Formula & Symmetry & Theory & Result \\
\hline
tetragonal TaFePd6 & P4/mmm, no. 123 & r²SCAN & crystal density 12.27 g/cm³; formation energy ΔEcp relative to the most competing phases -16 meV atom⁻¹; cohesive energy 4.99 eV per atom; electronic DOS g(EF) 0.35 per eV per atom \\
HfZr7 & P-6m2 & r²SCAN & ΔEf 0.01 eV per atom \\